{"compound": "SrCaO4", "space_group": "C2", "method": "DFT-HSE06", "bulk modulus in HSE06 [GPa]": 86, "shear modulus in HSE06 [GPa]": 41, "Young's modulus in HSE06 [GPa]": 106}